Simulation summary

With DFT-r2SCAN, we obtain for hexagonal DyPdIn in No. 189 a λe-ph of 0.83, a Σλ_ν/λ for the three lowest phonon branches (ν = 1–3) of 27 %, a superconducting critical temperature Tc in the absence of 4f moments of 4.3 K, an anisotropic superconducting Tc neglecting 4f magnetic moments of 5.0 K, a McMillan estimate of Tc with the 4f electrons treated as non-magnetic of 4.5 K and an Allen-Dynes superconducting critical temperature in the absence of 4f moments of 4.7 K.
With DFT-r2SCAN, we obtain for Lu4Zr3O12 in P1 (remark: signs depend on the cell's orientation) a piezoelectric stress coefficient e31 of -0.02 C/m², a piezoelectric stress coefficient e32 of -0.21 C/m², a piezoelectric stress coefficient e33 of -0.25 C/m², a piezoelectric stress coefficient e34 of 0.05 C/m², a piezoelectric stress coefficient e35 of 0.02 C/m² and a piezoelectric stress coefficient e36 of -0.01 C/m².
Calculations on Cu2MgF6 in Pnnm with DFT-r2SCAN yield a F_vib(50 K) of 53 meV per atom, a F_vib(100 K) of 51 meV per atom, a F_vib(200 K) of 40 meV per atom, a F_vib(298 K) of 20 meV per atom, a F_vib(600 K) of -79 meV per atom and a F_vib(1000 K) of -267 meV per atom.
With DFT-r2SCAN, we obtain for YAl2N3 in Cmc21 (at 300 K) a frequency at 50% cumulative lattice thermal conductivity for 100 nm grains of 117 1/cm and a frequency at 90% cumulative lattice thermal conductivity for 100 nm grains of 436 1/cm.
With HSE06 + spin-orbit coupling, we obtain for tetragonal ordered PtSe₀.₂₅S₀.₇₅ in No. 115 a thermoelectric power of the undoped crystal at 900 K with density-of-states scattering of -285 μV/K.
Calculations on double perovskite LiSm₂OsO₆ (at 300 K) with DFT-r2SCAN yield a third-order anharmonic force in classically sampled thermal configurations as a percent of the harmonic force of 16, a percentage of the inverse lifetime of heat-carrying phonons due to four-phonon collisions of 8 and a wave-like tunneling share of κL in percent of 9.
With DFT-r2SCAN, we obtain for orthorhombic Y₂Se₂S in No. 63 (at 300 K) a third-order anharmonic force in classically sampled thermal configurations as a percent of the harmonic force of 17, a percentage of the inverse lifetime of heat-carrying phonons due to four-phonon collisions of 14 and a wave-like tunneling share of κL in percent of 7.
With DFT-r2SCAN, we obtain for Y3Zn11 in Immm (remark: without LO-TO splitting) an ω_max(Γ) of 224 1/cm.